Q: What does r2SCAN meta-GGA give for Pb$_3$Sn$_2$Se$_4$S [Cm, no. 8]?
A: The electron effective mass m* is 0.14 m0.

Q: What does r2SCAN+D4 give for H4MgCdO4 [C2/m]?
A: The electron effective mass m* is 0.38 m0.

Q: What does r2SCAN meta-GGA give for BaSrTiPbO$_6$ [Pmm2, no. 25]?
A: The electron effective mass m* is 0.51 m0.

Task: estimate the DFT (PBEsol) result for MgZnCdO$_3$ [Cm, no. 8].
Answer: electron effective mass m* 0.19 m0

Q: What does DFT (PBEsol) give for In$_2$Al$_5$AsSbP$_5$ [Cm, no. 8]?
A: The electron effective mass m* is 0.34 m0.

Q: What does PBE+D3(BJ) give for SnSSe [Pmn21]?
A: The electron effective mass m* is 0.28 m0.

Task: estimate the GLLB-SC result for W$_3$MoS$_7$Te [Cm, no. 8].
Answer: electron effective mass m* 0.60 m0

Q: What does PBE+D3(BJ) give for a 2D sheet of InGaSSe [R3m, no. 160] (2 layers thick)?
A: The electron effective mass m* is 0.18 m0.

Task: estimate the DFT (PBE) result for Ba$_3$HfTi$_2$O$_9$ [P$\bar{3}$m1, no. 164].
Answer: electron effective mass m* 0.67 m0

Task: estimate the DFT (PBE) result for NbMoReS$_6$ [Cm, no. 8].
Answer: electron effective mass m* 0.83 m0

Q: What does rev-vdW-DF2 give for a 2D sheet of ordered Sb$_2$Se$_{1.5}$Te$_{1.5}$ [P2/m, no. 10] (2 layers thick) (remark: doubtful: the gap is so narrow that the bands may be inverted)?
A: The electron effective mass m* is 0.11 m0.

Q: What does DFT (PBEsol) give for Sc$_3$In$_4$GaBAl$_3$N$_{12}$ [P3, no. 143]?
A: The electron effective mass m* is 0.20 m0.